| Crystal | Symmetry | Case | Functional | Remark | Average electron effective mass [m_0] |
|---|---|---|---|---|---|
| monoclinic Cs2Ge2Cl3Br3 | Cm | at 1 gigapascals | PBE | - | 0.16 |
| orthorhombic Sr2HfTiO6 | Pmm2 | - | r²SCAN | - | 1.79 |
| Li16Sb2N8O | R-3 | - | PW91 | - | 0.43 |
| tetragonal NaLi2F3 | I4/mmm | +2% uniaxial deformation along [001] | rSCAN | - | 0.71 |
| TiSi3O8 | P-4m2 | - | PBEsol | doubtful | 3.24 |
| Sc3InAlN5 | I4mm | +3% biaxial strain in the (110) plane, other dimensions held | PBE | - | 0.27 |
| SnGeSSe | - | freestanding sheet, +2% uniaxial strain along the shortest lattice vector, other dimensions fixed | PBEsol | doubtful | 0.16 |
| rhombohedral CdZnSn2O6 | R3 | biaxial ε_∥ = -0.8%, (0001) plane | LDA | - | 0.16 |
| Y2Sc3GaN6 | Cm | - | rev-vdW-DF2 | - | 0.27 |
| H2SeO4 | P212121 | +0.5% uniaxial strain along [010] | rev-vdW-DF2 | - | 0.64 |
| rock-salt CsCl | Fm-3m | - | r²SCAN | - | 0.41 |
| orthorhombic BaSrZrTiO6 | Pmm2 | +1.5% strain along [001], no Poisson relaxation | PBE | - | 0.69 |